formula, space group, case, method, remark, result
pre-reaction complex of the gas-phase ligand exchange IrH(CO)4 + AlCl3 → IrCl(CO)4 + AlHCl2, -, calculated as a singlet, PBE0-D3(BJ)//ωB97X-D3(BJ), not checked against measurements, enthalpy at 298 K with respect to the infinitely separated reactants -67.3 kJ mol⁻¹
interstitial H in amorphous InGaZnO4 (cooled at 3 K/ps), -, mean over sites, HSE06 (relaxed in HSE06), "a learned potential made the glass; probably too shallow; leaves out levels buried in the valence band, so may be too shallow", "occupied Kohn-Sham level of H relative to the CBM, charge state -1 -1.99 eV"
hydroxyl-covered (0001) face of alpha-Al2O3 bearing 15.3 bridged OH groups per square nanometre, -, "C atom (in C9H24HfN3; bonded to 2 H, N and C; one of 3 alike) of the adsorbed product of the step O-H* + Hf(NEtMe)4 → O-Hf(NEtMe)3* + HNEtMe, surface coverage 0.73 nm⁻²", r2SCAN on r2SCAN+rVV10 geometries, the product may have lower forms, "ground-state QTAIM charge of C 0.41 e; Bader atomic charge q(C) in the core-hole final state, hole charge counted -0.72 e; change in adsorbate Bader electron population from the ground state to the core-hole state (overestimates electron transfer) 0.11; highest minus lowest initial-state C 1s core-level shift (CLS) among like atoms 0.18 eV"
4H-SiC, "P6_3mc, hexagonal", "F-vacancy pair (F_C–V_Si), 4H polytype, charge -2, spin 1/2, on the hexagonal site of Si and the quasi-cubic site of C, about C1 symmetry, nucleus: C with 3 Si at 1.83 to 1.84 Å, with the most spin", PBEsol on HSE06 geometries, -, "isotropic HFCC for ¹³C 89.5 MHz; dipolar part of the ¹³C hyperfine interaction, (A∥ − A_iso)/2 48.0 MHz; net spin within the atom's Voronoi cell 0.543 electrons"
amorphous Ga-Zn-O with Ga:Zn = 1:2, -, "H atom (neighbours Zn at 1.62 Å (which has 4 O), Zn at 1.69 Å (3 O); nearest O at 2.20 and 2.65 Å) at interstitial H (charge 0; as H on metal; nearest metals Zn at 1.6 Å, Zn at 1.7 Å, Ga at 2.6 Å, Zn at 2.7 Å and Zn at 2.9 Å)", LAK on r2SCAN geometries, a learned potential made the glass; the structure isn't a minimum in HSE06; this form is never the stable one in HSE06, ¹H isotropic hyperfine coupling constant 275 MHz; weakest principal hyperfine coupling to the hydrogen-1 nucleus 274 MHz; ¹H hyperfine coupling tensor principal component (intermediate in magnitude) 275 MHz; largest-magnitude eigenvalue of the ¹H hyperfine matrix 278 MHz
pristine Co(0001), -, "tricarbonyl(2,3-dimethylbutadiene)ruthenium adsorbed, supercell area of 0.84 nm²", transition-state theory on optB88-vdW//r2SCAN+rVV10, not checked against measurements, molecular desorption activation energy from the local Arrhenius slope at 250 °C 2.40 eV; log10 k_des (k_des in s⁻¹) for desorption of the intact molecule at 150 °C -8.5; log10 k_des (k_des in s⁻¹) for desorption of the intact molecule at 250 °C -3.0; log10 k_des (k_des in s⁻¹) for desorption of the intact molecule at 350 °C 0.6; log10 k_des (k_des in s⁻¹) for desorption of the intact molecule at 450 °C 3.3
"initially bare Ni(100), after adsorbing 16.7 H per nm²", -, 0.96 nm² cell, r2SCAN+rVV10, -, "mean Bader charge before modification of surface Ni bonded to 4 H of the added atoms -0.01 e; ⟨q_Bader⟩ after modification, surface Ni coordinated by 4 added H 0.18 e; avg. Ni-Ni back bond length, surface before modification, intact bonds, surface Ni with 4 added H 2.428 Å; ⟨d(Ni–Ni)⟩ of the intact back bonds after modification for surface Ni bonded to 4 of the added H atoms 2.466 Å"
an O vacancy with added 2 H near the interface of amorphous Al2O3 on amorphous InGaZnO4, -, 0.7 Å into the amorphous InGaZnO4 from interface 2, DFT-r2SCAN, one site in one model; a lower structure may be missing; the passivant doesn't stay bonded at the defect; an unsure charge correction; its depth differs with its charge; not checked against measurements, "reaction energy of passivation with H2 as the atomic reservoir, E_F at midgap of amorphous InGaZnO4 (negative if exothermic) -3.38 eV"
amorphous SiO2 surface with an OH density of 4.1 nm⁻², -, "MoCl5 adsorbed on a full inhibitor layer of butyl(dimethylamino)dimethylsilane (bound by SiMe2(nBu)(NMe2) + H* → SiC6H15* + C2H7N; 2.1 per nm²), less one molecule per cell,, supercell area of 1.45 nm²", r2SCAN+rVV10, one patch of a glass that a learned potential made; the slab has a lower form, "minimum Cl(molecule)–H(surface) distance 2.32 Å; Δz of the precursor's Mo from the undisturbed layer's top heavy atom, positive above it -2.5 Å; Bader net charge of the adsorbate 0.01 e"
gas-phase oxidative addition of H2O to IrCl(CO)2 to form IrH(OH)Cl(CO)2, -, -, ωB97X-D3(BJ), -, ΔS_rxn at 298 K and 1 bar -157.2 J/(mol K); ΔZPE_rxn 5.6 kJ mol⁻¹
the gas-phase dissociative ionization e⁻ + ZnMe(OiPr) → ZnMe + OiPr⁺ (rearranged) + 2 e⁻, -, -, r2SCAN-D4//ωB97X-D3(BJ), not checked against measurements, thermochemical threshold E_th(0 K) 9.33 eV
Ti-for-Hf substitution in a freestanding 1T-phase HfS2 monolayer, -, -, r2SCAN+rVV10, not checked against measurements, formation energy when neutral (from hcp Ti and hcp Hf) 1.03 eV
pristine Mo(110), -, "reaction MoOCl4 → MoOCl3* + Cl* at a full inhibitor layer of bis(dimethylamino)dimethylsilane (bound by SiMe2(NMe2)2 → SiC6H17N2* + ½ H2; 2.0 per nm²), less one molecule per cell,, at a gas pressure of 10 Pa, in a 1.54 nm² simulation cell", transition-state theory on optB88-vdW//r2SCAN+rVV10, not checked against measurements; other bonds change too; with estimated vibrations, "lg(r_net / s⁻¹) per site, competing pathways excluded, T = 250 °C 4.2; lg(r_net / s⁻¹) per site, competing pathways excluded, T = 400 °C 4.1; lg(r_net / s⁻¹) per site, competing pathways excluded, T = 550 °C 4.0"
Ir(111) slab with a p(2×2) array of O adatoms in threefold fcc positions (¼ monolayer), -, "C atom (bonded to 3 H and N; C-N 1.46 Å) of intact adsorbed SiMe3(NMe2), surface coverage 0.98 nm⁻²", r2SCAN ΔSCF on r2SCAN+rVV10 geometries, "its lab check passed, but had no case like this; at best metastable, as a reacted form is lower", "C 1s binding energy (referenced to the Fermi level, calibrated to one measured line) 285.29 eV"
gaseous Mo(N(CH3)2)4, -, -, PBE0-D3(BJ), -, dipole moment μ 0.00 D; highest occupied molecular orbital energy -3.98 eV; calculated HOMO-LUMO gap 3.64 eV; zero-point energy 857.1 kJ mol⁻¹; entropy S°(T) at T = 298 K 586 J/(mol K)
amorphous InGaZnO_x (In/Ga/Zn molar ratio 1/2/1), -, "O atom (bonded to 3 In and 1 Ga; 2.59 Å from the defect) at an O vacancy holding one H (charge -1; as H on metal; the missing O was bonded to 1 In, 2 Ga and 1 Zn; nearest metals Ga at 1.8 Å, In at 2.0 Å, In at 2.2 Å, Zn at 2.5 Å and In at 3.2 Å)", DFT-r2SCAN, "such values missed their lab check; a learned potential made the glass; the structure isn't a minimum in HSE06; metals trap two of the electrons, and in HSE06 such forms are almost never as stable as charge +1", ¹⁷O quadrupolar coupling constant C_Q 1.64 MHz; quadrupolar asymmetry parameter η_Q 0.73